First-principles data

Calculations on hexagonal Ca$_{3}$Ag$_{3}$AsP$_{2}$ (#190) with r²SCAN+D3(BJ)-ATM yield a ΔE relative to the P$\bar{6}$2m ordered structure (67% unlike pairs) of 4.622 meV/atom.